{"formula": "first intermediate of aqueous H2O2-driven oxidation of the In-As bond of In(OH)2(H2O)-AsH2, an InAs cluster model", "case": "4 further explicit waters, etchant at 1 mol/L, multistep oxidation; at this point: with the bond whole and no new group other than water on the metal after the oxidant has split", "xc": "ωB97M-V/SMD//B3LYP-D4", "In-As Wiberg bond order (bond to the leaving group)": 0.67, "intrinsic atomic orbital charge on the central In [e]": 1.40, "intrinsic atomic orbital charge on the leaving As [e]": 0.81}